Task: estimate the PBE result for DyCo2B2 [I4/mmm].
Answer: volume 11.8 Å^3/atom

Q: What does r2SCAN+rVV10 give for orthorhombic Na2PdSb2 [Cmcm]?
A: The volume is 26.1 Å^3/atom.